| Formula | Space group | Method | Result |
|---|---|---|---|
| brownmillerite AlCa2MnO5 | - | HSE06 | largest absolute integrated magnetization in any Mn atomic sphere 3.31 μB |
| Pd-Pt-Au compound Pd3PtAu | P21/c, #14 | r²SCAN | n(Pd 4d) per atom summed over filled states 9.3; occupied Pd 4d band centre relative to EF -2.45 eV; n(Pt 5d) per atom summed over filled states 9.0; occupied Pt 5d band centre relative to EF -2.91 eV; n(Au 5d) per atom summed over filled states 9.7; occupied Au 5d band centre relative to EF -4.09 eV |